Calculated properties

DFT-r2SCAN gives the (001) surface of Ag2MgSnS4 (P-42m) an ionization potential of 5.52 eV. DFT-r2SCAN gives MgTe6O13(3-1-21) surface (R-3) an ionization potential of 5.89 eV. r2SCAN+rVV10 predicts that cubic antiperovskite Ca3PN(110) surface has an ionization potential of 2.02 eV. DFT-r2SCAN predicts that AlSbO3(0001) surface (R-3) has an ionization potential of 5.42 eV.